First-principles data

solid Cr(C7H8)(C7H5N) (C7H8 has SMILES Cc1ccccc1, C7H5N has SMILES N#Cc1ccccc1), molecular lattice, primitive orthorhombic, sp. gr. Pbca, Z = 8
functional: rev-vdW-DF2
mass density: 1.560 g/cc
smallest lattice constant: 12.049 Å
lattice constant along the cell axis of intermediate length: 12.900 Å
largest lattice constant: 13.548 Å
lowest optical phonon frequency at q = 0: 14 cm-1

amorphous phase of Ru36Mo24N40, melt-and-quench method
functional: DFT-PBEsol
remark: some light atoms bonded to each other; not fully relaxed; a learned potential made the glass
ρ: 9.02 g/cc

solid Ga(CNtBu)(tBu)3, molecular crystal, space group P21/c, 8 formula units per primitive cell
functional: rev-vdW-DF2
mass density: 1.106 g/cc
lattice repeat distance along the unique axis: 12.088 Å

polar Pca2₁ Hf0.5Zr0.5O2 containing Tb on 6.25% of cation sites together with compensating O-site vacancies on 1.56% of O sites, relaxed lattice parameters and positions (zero stress), one Hf15Zr15Tb2O63 SQS, no configurational averaging
functional: r2SCAN+rVV10
ρ: 8.220 g/cc
effective frequency of the polar phonons: 302 cm-1